Na/Ir(111) (single adatom) / r2SCAN+rVV10 / d(ad–Ir), shortest, most stable site: 3.00 Å / z$_{ad}$ − z$_{top}$(clean) at the lowest-energy site: 2.55 Å / atoms-in-molecules (AIM) charge at the lowest-energy site: 0.87 e / adatom local spin magnetic moment, magnitude, by Hirshfeld analysis at the energetically most favorable site: 0.00 μB / hcp−fcc hollow-site energy difference: -0.008 eV